Simulation summary

At the DFT-LDA level, InAl₄Sb₃As₂ (I-4m2, no. 119) shows a compression modulus of 60 GPa.
At the DFT (PBEsol) level, AuPO₄ (C2/c, no. 15) (remark: without LO-TO splitting) shows a highest-frequency Γ mode without LO–TO splitting of 1059 1/cm.
According to PET-OMAD-S (machine-learned potential), SrPdSi₃ (I4mm, no. 107) has a mean atomic volume of 18.2 Å³/atom.
According to rVV10, Sn₃Se₄TeS (Cm, no. 8) has a mean atomic volume of 27.6 Å³/atom.
According to AM05, TiTaNbC3 (P4mm) has a mean atomic volume of 10.7 Å³/atom.
According to vdW-DF3-opt2, Ge4RuP4 (P1) (+3% biaxial strain in the (001) plane) has an energy relative to the unstrained structure of 20.17 meV/atom and an average in-plane stress (σxx + σyy)/2 (tensile > 0) of 5.702 GPa.
At the DFT (PBEsol) level, La2TeH4 (R-3m) shows a lowest optical phonon frequency at Γ (imaginary shown as negative) of 82.71 1/cm.
At the DFT (PBEsol) level, Pd₇Cd (Fm-3m, no. 225) (+2.4% axial strain along [110] at fixed cross-section) shows a lowest optical phonon frequency at Γ (imaginary shown as negative) of 86.01 1/cm.
At the HSE06 hybrid DFT level, Ga2AlBP4 (P3m1) (-1.5% biaxial strain in the (10-10) plane) shows a mean atomic volume of 17.8 Å³/atom.
At the r²SCAN-L level, In₃WTe₂ (I4/mmm, no. 139) shows an enthalpy of formation of 0.40 eV atom⁻¹.
According to vdW-DF-C09, PtNiGeSi (Pmn2₁, no. 31) has a N(E) within ~0.2 eV of EF of 0.298 states/eV per atom.
According to DFT (PBEsol), Ga₂B₂AsPSb₂ (C2, no. 5) has a compression modulus of 88 GPa.
At the r2SCAN meta-GGA level, InMoO4F (C2/m) shows a mean atomic volume of 17.0 Å³/atom.
According to PET-OMat-S (machine-learned potential), NbCu₃ (I4/mmm, no. 139) has a G_VRH of 43.12 GPa, a VRH Young's modulus of 118.3 GPa, a C11 of 245.8 GPa, a C12 of 71.40 GPa, a C13 of 144.7 GPa and a C33 of 173.6 GPa.
According to PET-OMat-S (machine-learned potential), CdZn5S3Se3 (P3m1) has a lowest optical phonon frequency at Γ (imaginary shown as negative) of 31.91 1/cm, a directionally averaged lattice thermal conductivity κL at 300 K of 8.624 W/(m K), a lattice thermal conductivity perpendicular to the c axis at 300 K of 9.106 W/(m K), a c-axis lattice thermal conductivity at 300 K of 7.662 W/(m K) and a direction-averaged lattice contribution to the thermal conductivity at 300 K with every element isotopically pure of 8.940 W/(m K).
According to DFT (PBEsol), HfV₂N (P4/nmm, no. 129) has a lowest optical phonon frequency at Γ (imaginary shown as negative) of 90.36 1/cm.
At the mBEEF level, Ti₄Nb₃ (R-3m, no. 166) shows a mean atomic volume of 17.1 Å³/atom.
According to DFT-LDA, SrCa₂Zn (P4mm, no. 99) has a mean atomic volume of 32.2 Å³/atom.
According to DFT (PBEsol), Mg₂YZn₃ (P4/mmm, no. 123) has an enthalpy of formation of -0.18 eV atom⁻¹.
At the DSH level, Ca2MnO3 (Immm) shows a maximum spin magnetic moment on a single atom of 4.662 μ_B.
According to r2SCAN meta-GGA, InAl2NAs2 (P3m1) (+3% biaxial strain in the (0001) plane, other dimensions held) has an avg. NN distance rNN of 2.247 Å, a shortest bond length from As to its first coordination sphere of 2.449 Å and a longest As–neighbour distance in the first coordination sphere of 2.656 Å.
At the r2SCAN meta-GGA level, delafossite LaCuO₂ shows a static εr of 12.3.
According to SG4, NbVB₂ (Pmc2₁, no. 26) has an enthalpy of formation of -0.86 eV atom⁻¹.
According to SCAN+rVV10, CaPdO₃ (P6₃22, no. 182) has a calculated Eg^dir of 2.250 eV.
At the r²SCAN+rVV10 level, MoW₃Te₈ (P-6m2, no. 187) shows a lowest optical phonon frequency at Γ (imaginary shown as negative) of 72.20 1/cm.
According to HSE06+D3(BJ), BiInSb₂Te₆ (Cm, no. 8) has a calculated Eg of 0.56 eV.
At the r2SCAN meta-GGA level, W8NbMo (P-1) (-4.5% biaxial strain in the (001) plane) shows a lowest optical phonon frequency at Γ (imaginary shown as negative) of 141.2 1/cm.
At the vdW-DF-cx level, PtRh (R-3m, no. 166) shows a mean atomic volume of 14.4 Å³/atom.
At the DD-RSH-CAM level, Mg₂NH (R-3m, no. 166) shows a calculated Eg^dir of 3.676 eV.
At the r2SCAN meta-GGA level, WRu3Al2 (P4/mmm) shows a mean atomic volume of 13.8 Å³/atom.
According to DFT (PBEsol), B4N3P (Pm) has a mean atomic volume of 7.3 Å³/atom.
According to DFT (PBEsol), In₅P₄Sb (Cm, no. 8) (+3% [100] uniaxial strain) (remark: without LO-TO splitting) has a highest-frequency Γ mode without LO–TO splitting of 315 1/cm.